Simulation summary

GeO₃Ti (R3̄, no. 148), two-dimensional crystal, 2 layers by rev-vdW-DF2 => IP 5.5 eV
(112̄0)-oriented AlAs₃GaIn surface (P3m1, no. 156), 8.2 Å film by PBE+D3(BJ) => IP 5.1 eV
(100)-oriented Bi₂MgO₆ surface (P4₂/mnm, no. 136), 4.9 Å film by LAK => IP 8.2 eV
MoSe₂, vanadium dopant on a molybdenum site in a sheet, 14.3% V by SCAN => IP 5.6 eV
InBP2 (R3m), (11-20) surface, 7.4 Å film by DFT (PBE) => IP 5.0 eV
α-GeTe (R3m), (11-20) surface, 8.3 Å film by PBE0@PBE => IP 5.1 eV
In₆SSe₅ (Cm, no. 8), two-dimensional crystal, 1 layer by LAK (remark: doubtful) => IP 6.4 eV
BiI₂SbSe₂ (Pmc2₁, no. 26), two-dimensional crystal, 1 layer by PBE+D3(BJ) => IP 6.0 eV
S₃Sb₂ (Pnma, no. 62), two-dimensional crystal, 2 layers by PBE+D3(BJ) => IP 5.3 eV
(110)-oriented zinc-blende Si₀.₅Ge₀.₅ surface (F4̄3m, no. 216), 6.0 Å film, hydrogen-capped by RPBE => IP 4.7 eV
rock-salt ScN (Fm-3m), (001) surface, 11.3 Å film by HSE06 hybrid DFT => IP 4.1 eV
(110)-oriented Pb₄SSe₂Te surface (P4mm, no. 99), 15.4 Å film by r2SCAN meta-GGA => IP 4.4 eV